Task: estimate the PBEsol result for a vanadium dopant on an In site in wurtzite indium nitride [#186] (charge state +2) (remark: from a small supercell, whose images affect the defect strongly; the host's gap nearly or wholly closes in this functional).
Answer: stretching force constant between V and N (the nearest N) 12.2 eV/Å² and stretching force constant between V and N (the 2nd to 4th nearest N) 10.6 eV/Å²